First-principles data

With r2SCAN+SOC, we obtain for orthorhombic LaSn [Cmcm, no. 63] (shear strain of +3% between the [100] and [010] directions) an electronic DOS in a window of about ±0.2 eV centered on the Fermi energy of 0.750 states/eV per atom and a Fermi-surface average of vF of 3.451 10⁵ m/s.

With HSE06, we obtain for orthorhombic Ru2NiAgAl6 [Amm2, no. 38] a formation energy from the elements of -0.58 eV/atom.

With r²SCAN, we obtain for rhombohedral LaAsO3 [R3m, no. 160] (fixed LuAsO3 cell) a theoretical band-gap energy of 3.77 eV.

With PBEsol, we obtain for hexagonal MoAu5 [P-62m, no. 189] a bulk modulus B of 193 GPa.

Calculations on monoclinic SrMgSCl2 [P2/m, no. 10] with HSE06 (remark: doubtful: it includes the strain energy of another functional's geometry) yield a formation energy from the elements of -2.07 eV/atom.

With AM05, we obtain for cubic YRu [Pm-3m, no. 221] (-2.25% [111] uniaxial strain) a theoretical band-gap energy of 0.00 eV.

With PBEsol, we obtain for tetragonal K5CuO2Te [P4/mmm, no. 123] (remark: without LO-TO splitting) a highest Γ-point phonon frequency of 627 cm-1.

Calculations on HfPt2S2Se4 [P3m1] (-0.8% biaxial strain in the (0001) plane) with r2SCAN+D3(BJ) yield a theoretical band-gap energy of 0.53 eV.

With rVV10, we obtain for monoclinic C8H10P2 [P2_1/c, no. 14] (remark: doubtful) an electron band mass of 1.62 m₀.

With HSE06+D3(BJ), we obtain for monoclinic W4Te7S [Pm, no. 6] (+1.5% (001) biaxial strain) an electronic DOS in a window of about ±0.4 eV centered on the Fermi energy of 0.160 states/eV per atom.

With AM05, we obtain for orthorhombic MoPt2 [Immm, no. 71] (under an applied pressure of 12 GPa) a theoretical band-gap energy of 0.00 eV.

Calculations on tetragonal MnPd [P4/mmm, no. 123] (+1% (001) biaxial strain) with PBEsol+SOC (remark: not the ground state) yield a largest on-site spin moment of 3.866 μ_B and a largest magnitude of the atomic orbital moment μL of 0.029 μ_B. In the lab, unstrained MnPd (CuAuI type, P4/mmm) shows an ordered moment of 4.4 μB (for Mn, 298 K, neutron diffraction).